DFT results

compound  symmetry  system  method  remark  result
Hg3Ga3Se2STe3  -  sheet, on the lattice of In3Ga3Se2STe3  DFT (PBEsol)  -  mean distance to the nearest neighbour 2.594 Å; height between the outermost atoms 5.410 Å; mean distance from the Hg site to its 4 nearest neighbours 2.823 Å
ε-iron monosilicide  #198  -1% uniaxial strain along [001]  DFT (PBE)  -  volume 11 Å³/atom
TaHf2NbGe4  Pmmm  +2.4% biaxial strain in the (001) plane  DFT (PBE)  -  density of states within about 0.2 eV of the Fermi level 0.495 states/eV per atom
Fe3RbCs2F9  #166  -  PBE+U  -  lattice constant a 6.343 Å; lattice constant c 22.68 Å
SnSi6C7  R3m  +1% biaxial strain in the (11-20) plane  DFT (PBE)  -  lattice constant a 3.187 Å; lattice constant c 55.16 Å; density 3.838 g/cm³; mean distance to the nearest neighbour 1.920 Å; shortest distance from Sn to its first shell of neighbours 2.066 Å; longest distance from Sn to its first shell of neighbours 2.238 Å
Pb3ZrTi2O9  Pm  +0.8% biaxial strain in the (010) plane  DFT (PBE)  -  lattice constant a 6.131 Å; lattice constant b 3.924 Å; lattice constant c 9.190 Å; density 7.264 g/cm³; mean distance to the nearest neighbour 2.022 Å; shortest distance from O to its first shell of neighbours 1.739 Å
ordered Mg0.5Zn0.5Se  #156  +1.6% biaxial strain in the (0001) plane, other dimensions held  PBE0@PBE  -  calculated smallest direct gap 3.233 eV
boron antimonide  #194  -  optB88-vdW  -  calculated band gap 0.0 eV
CuAl2  #71  -  DFT (PBEsol)  -  density of states within about 0.2 eV of the Fermi level 0.347 states/eV per atom; mean Fermi velocity 10.80 10⁵ m/s
lead(II) oxide  -  ultrathin sheet  r2SCAN meta-GGA  -  ionization energy 4.9 eV
SrAlGa  P-6m2  -  r2SCAN meta-GGA  without LO-TO splitting  highest zone-center phonon frequency 293 cm-1
InScO3  #161  -  CHGNet 0.3.0 (machine-learned potential)  -  lowest optical phonon at the zone centre (negative if imaginary) 113.5 cm⁻¹